Simulation summary

Crystal	Space group	System	Method	Result
AcCmN2	No. 166	-	HSE	theoretical gap of one spin 1.26 eV
Ba3Fe2AlO9 (barium iron aluminum oxide)	No. 164	-	r2SCAN+U	colour CIELAB (L*) 50; colour CIELAB (a*) 5; colour CIELAB (b*) -8; colour CIELAB (C*) 10
La3Co7Ni2	R-3m	-	r²SCAN	states at the Fermi level per eV per atom of its element (La 5d) 0.18; states at the Fermi level per eV per atom of its element (La 4f) 0.038; states at the Fermi level per eV per atom of its element (Co 3d) 0.30; states at the Fermi level per eV per atom of its element (Ni 3d) 0.19
Ce2MnO4	Fd-3m	-	r2SCAN+U shifted to the HSE06 gap	direct absorption at 589 nm 1.7 per μm; efficiency of an ideal solar cell 0.5 μm thick by direct absorption 22.1 %
YOF	Pnma	-	r²SCAN	electron density of states mass 7.5 m_e; effective density of conduction states at 300 K 5.2e+20 per cm³; distance to the next conduction band 0.00 eV; hole mass 3.0 m_e; hole density of states mass 4.6 m_e; effective density of valence states at 300 K 2.5e+20 per cm³
YRh2Ga3 intermetallic	No. 191	-	r²SCAN	permittivity at 633 nm (ε1) -1.1; permittivity at 633 nm (ε2) 8.5
C12H16N2O5	No. 2	-	r2SCAN+rVV10 shifted to the HSE06 gap	onset of direct absorption at 1 per μm 4.82 eV; theoretical onset above band gap 0.38 eV; onset of direct absorption at 10 per μm 5.30 eV; direct absorption at 589 nm 0.00 per μm; efficiency of an ideal solar cell 0.5 μm thick by direct absorption 0.0 %
SrRh3Sb2 (strontium rhodium antimonide)	No. 12	-	r²SCAN	states at the Fermi level per eV per atom of its element (Sr 4d) 0.25; states at the Fermi level per eV per atom of its element (Rh 4d) 0.62; states at the Fermi level per eV per atom of its element (Sb 5s) 0.023; states at the Fermi level per eV per atom of its element (Sb 5p) 0.32
Fe4PdPt3 intermetallic	No. 47	-	HSE	theoretical band gap 0.0 eV
Y2Ag3Ga intermetallic	No. 25	-	r²SCAN	field gradient Vzz (Ga) 10.2 ×10²¹ V/m²; field gradient's asymmetry (Ga) 0.18; quadrupole coupling size (Ga) 42.4 MHz; highest NQR line (Ga) 21.3 MHz
ThSiTe	I4/mmm	-	r2SCAN+rVV10	permittivity at 633 nm (ε1) 11; permittivity at 633 nm (ε2) 8.7
V2P3O10	P21/m	-	r2SCAN+U	bulk over shear modulus 2.07; longitudinal sound speed 7.75 km/s; transverse sound speed 4.20 km/s; mean sound speed 4.69 km/s; Debye temperature 616 K; minimum lattice thermal conductivity 1.7 W/(m K)
Ba3InAs3 (barium indium arsenide)	No. 62	-	r2SCAN+rVV10	formation energy -1.2 eV per atom
Ca3LaIn4 intermetallic	No. 166	-	r²SCAN	plasma frequency 4.23 eV; rms Fermi velocity 6.22 ×10⁵ m/s; resistivity times mean free path 18.1 ×10⁻¹⁶ Ω m²; lowest plasma frequency 4.14 eV; highest plasma frequency 4.41 eV; resistivity times mean free path along best axis 17.0 ×10⁻¹⁶ Ω m²
Nb3Mo3B4 (niobium molybdenum boride)	No. 38	-	r²SCAN	permittivity at 633 nm (ε1) 7.3; permittivity at 633 nm (ε2) 25
Ca3Zn2Sn7 intermetallic	No. 10	119Sn Mössbauer spectrum	r²SCAN	mean isomer shift against CaSnO3 or SnO2 2.36 mm/s